BeS (P6₃mc, hexagonal) by DFT (r2SCAN) => largest longitudinal e 0.28 C/m², largest longitudinal d 1.6 pC/N, largest shear d 2.3 pC/N, size of hydrostatic d 0.0 pC/N, largest longitudinal g 24.5 mV m/N, largest thickness coupling k2 0.6 %
BaAl4S7 (Pmn21) by DFT (r2SCAN) => largest longitudinal e 0.36 C/m², largest longitudinal d 5.8 pC/N, largest shear d 11.2 pC/N, size of hydrostatic d 0.4 pC/N, largest longitudinal g 44.4 mV m/N, largest thickness coupling k2 1.3 %
CuBSe₂ (Pna2₁, orthorhombic) by DFT (r2SCAN) => largest longitudinal e 0.20 C/m², largest longitudinal d 1.1 pC/N, largest shear d 1.6 pC/N, size of hydrostatic d 0.4 pC/N, largest longitudinal g 13.1 mV m/N, largest thickness coupling k2 0.2 %
Mg₄SiS₆ (Cc, monoclinic) by DFT (r2SCAN) => largest longitudinal e 0.45 C/m², largest longitudinal d 10.8 pC/N, largest shear d 20.3 pC/N, size of hydrostatic d 3.3 pC/N, largest longitudinal g 113 mV m/N, largest thickness coupling k2 3.3 %
Cu₂GeS₃ (Cmc2₁, orthorhombic) by DFT (r2SCAN) => largest longitudinal e 0.17 C/m², largest longitudinal d 1.0 pC/N, largest shear d 3.7 pC/N, size of hydrostatic d 1.6 pC/N, largest longitudinal g 8.9 mV m/N, largest thickness coupling k2 0.1 %
MnAl₂Se₂S₂ (C2, monoclinic) by r²SCAN and HSE06 => largest longitudinal e 0.17 C/m², largest longitudinal d 2.8 pC/N, largest shear d 7.3 pC/N, size of hydrostatic d 0.1 pC/N, largest longitudinal g 42.6 mV m/N, largest thickness coupling k2 0.5 %
Ag₂GaBS₄ (I4̄, tetragonal) by DFT (r2SCAN) => largest longitudinal e 0.31 C/m², largest longitudinal d 8.2 pC/N, largest shear d 20.7 pC/N, size of hydrostatic d 0.0 pC/N, largest longitudinal g 93.2 mV m/N, largest thickness coupling k2 1.0 %
BaSrNF (R3m, rhombohedral) by DFT (r2SCAN) => largest longitudinal e 0.70 C/m², largest longitudinal d 6.7 pC/N, largest shear d 8.1 pC/N, size of hydrostatic d 8.6 pC/N, largest longitudinal g 51.2 mV m/N, largest thickness coupling k2 3.8 %
AgHgPS₄ (Pc, monoclinic) by DFT (r2SCAN) => largest longitudinal e 0.45 C/m², largest longitudinal d 10.9 pC/N, largest shear d 22.5 pC/N, size of hydrostatic d 2.5 pC/N, largest longitudinal g 89.1 mV m/N, largest thickness coupling k2 2.6 %
BiO(IO3) (Pca21) by r²SCAN+rVV10 and r²SCAN => largest longitudinal e 2.65 C/m², largest longitudinal d 21.3 pC/N, largest shear d 33.2 pC/N, size of hydrostatic d 23.3 pC/N, largest longitudinal g 60.2 mV m/N, largest thickness coupling k2 14.1 %
CdBeSe₂ (I4̄2d, tetragonal) by DFT (r2SCAN) => largest longitudinal e 0.09 C/m², largest longitudinal d 1.1 pC/N, largest shear d 2.2 pC/N, size of hydrostatic d 0.0 pC/N, largest longitudinal g 13.0 mV m/N, largest thickness coupling k2 0.1 %
FeGa2S4 (I-42m) by r²SCAN and HSE06 => largest longitudinal e 0.02 C/m², largest longitudinal d 0.4 pC/N, largest shear d 1.6 pC/N, size of hydrostatic d 0.0 pC/N, largest longitudinal g 4.9 mV m/N, largest thickness coupling k2 0.0 %